Formula & Space group & System & Theory & Remark & Principal ¹⁷O hyperfine value (smallest in size) [MHz] & Principal ¹⁷O hyperfine value (middle in size) [MHz] & Principal ¹⁷O hyperfine value (largest in size) [MHz] & Core-polarization part of the isotropic ¹⁷O hyperfine coupling [MHz] \\
\hline
α-quartz silicon(IV) oxide & - & C–Ga complex (CO–GaSi), charge -1, spin 1, about C1 symmetry, nucleus: O with 2 Si at 1.60 to 1.63 Å, 2.79 Å from the atom with the most spin & HSE06 & - & -4.58 & -5.12 & -10.3 & 1.39 \\
monoclinic hafnium dioxide & - & N on the O site (NO), charge 0, spin 1/2, on the O site with 3 Hf at a mean 2.08 Å, about C1 symmetry, nucleus: O with 3 Hf at 2.04 to 2.14 Å, 2.8 Å from the atom with the most spin & HSE06 & this charge is never the stable one & -3.32 & -3.58 & -18.8 & 4.10 \\
α-Al2O3 & R-3c & F on O's site next to a vacancy of Al, charge -1, spin 1/2, about C1 symmetry, nucleus: O with 4 Al at 1.86 to 2.08 Å, 2.3 Å from the atom with the most spin & HSE06 & - & -9.94 & -10.1 & -75.5 & 17.8 \\
monoclinic ZrO2 & P21/c & C on O's site, charge -1, spin 1/2, on the O site with 4 Zr at a mean 2.21 Å, about C1 symmetry, nucleus: O with 4 Zr at 2.14 to 2.28 Å, 2.68 Å from the atom with the most spin & HSE06 & this charge is never the stable one & -1.63 & -2.04 & -14.7 & 3.17 \\
beta-gallia & - & As on the O site (AsO), charge +2, spin 1/2, on the O site with 3 Ga at a mean 1.91 Å, about C1 symmetry, nucleus: O with 4 Ga at 1.89 to 2.14 Å, 3.03 Å from the atom with the most spin & HSE06 & this charge is never the stable one & -10.8 & -11.1 & -27.5 & 4.19 \\
zincite (zinc monoxide) & - & Cu–F complex (CuZn–FO), charge +1, spin 1/2, about Cs symmetry, nucleus: O with 1 Cu at 1.87 Å and 3 Zn at 1.97 to 2.01 Å, 1.87 Å from the atom with the most spin, mean of 2 alike & HSE06 & - & -2.05 & -2.56 & -37.0 & 9.06 \\
Si2N2O & Cmc21 & Al on Si's site, charge 0, spin 1/2, about C1 symmetry, nucleus: O with 2 Si at 1.61 to 1.64 Å, 2.72 Å from the atom with the most spin & HSE06 & - & 1.39 & 1.50 & -14.1 & 4.07 \\